Compound; Space group; Case; Method; Remark; Result
4H-SiC; P63mc, no. 186; magnesium at the silicon position next to scandium at the silicon position, 4H, charge state 0, S = 3/2, hexagonal and quasi-cubic Si sites, approximately Cs symmetry; DD-PBE0 on HSE06 geometries; the ground state is unsure; "spin population summed over all C atoms 2.70 electrons; spin population summed over all Mg atoms 0.13 electrons; spin population summed over all Sc atoms 0.07 electrons; spin population summed over all Si atoms 0.10 electrons"
(CH3)2NNH2 adsorbed on Mo(110) precovered with 5.3 Br per nm²; -; 1.12 nm² cell; r2SCAN+rVV10//rev-vdW-DF2; the same calculation in rev-vdW-DF2 missed its lab check on clean surfaces; "adsorption energy, with more negative values meaning stronger binding -1.24 eV; adsorption energy relative to that on the clean surface (positive = destabilized) 0.74 eV"
pristine (111) facet of Pt; -; ordered monolayer of the phosphonic acid C11H26NO3P (R-PO(OH)2 → RPO3H* + ½ H2, R = 11-aminoundecyl); r2SCAN+rVV10 on rev-vdW-DF2 geometries; "not checked against measurements; a small difference, which magnifies errors"; differential reaction energy per molecule from 3.75 to 4.28 molecules/nm² (negative = favorable) -1.2 eV
surface reaction SiI3(ads) → SiI2(ads) + I(ads) on C49-TiSi2(021) with Si termination (lattice parameters a < c < b); -; -; harmonic transition-state theory on r2SCAN+rVV10//rev-vdW-DF2; "the same calculation in rev-vdW-DF2 missed its lab check on barriers; the surface itself rearranges; an adsorbate has partly split; DFT didn't follow the whole path; the saddle is mainly another motion than the bond's breaking"; "log10 of the rate constant of the forward reaction in s⁻¹ at 200 °C 9.7; log10 of the rate constant of the forward reaction in s⁻¹ at 300 °C 10.2; log10 of the rate constant of the forward reaction in s⁻¹ at 400 °C 10.6"
layered hexagonal phase of GaN with an indium cation fraction of 8.33%, constrained to stay flat; -; epitaxially strained to the (0001) plane of the wurtzite phase at -3% biaxial strain, single Ga44In4N48 SQS; GGA-PBEsol; not checked against measurements; "a-axis length 3.115 Å; unit-cell parameter c 5.928 Å"
amorphous ternary oxide containing gallium and zinc in a mole ratio of 2 to 1; -; "10 O atoms (those within 4 Å of the defect) at an O vacancy (charge +2; the missing O was bonded to 3 Ga; nearest metals Ga at 2.3 Å, Ga at 2.4 Å, Ga at 2.7 Å, Zn at 2.9 Å and Ga at 3.1 Å)"; r²SCAN; "not checked against measurements; a learned potential made the glass; includes a lasting rearrangement of the glass; without the cell's charged background, about 0.2 eV higher per unit of positive charge"; mean O 1s ΔBE (initial state, same atoms, defective minus defect-free) 0.21 eV
the transition state of the gas-phase ligand exchange ScCl3 + Si(CH3)3(N(CH3)2) → Sc(N(CH3)2)Cl2 + SiCl(CH3)3; -; singlet path; ωB97X-D3(BJ); -; "length of the Sc-Cl bond being cleaved 2.45 Å; bond order (Mayer) of the Sc–Cl bond undergoing cleavage 0.56; length of the Si-N bond being cleaved 2.40 Å; bond order (Mayer) of the Si–N bond undergoing cleavage 0.32; r(Sc–N) for the bond being formed 2.04 Å; MBO of the forming Sc–N bond 0.71"
single Ge adatom on Ge(100)-(2×1), with one H on each dimer atom; -; -; r2SCAN+rVV10; this method missed its lab check on barriers; ΔE_hop, easy direction 1.102 eV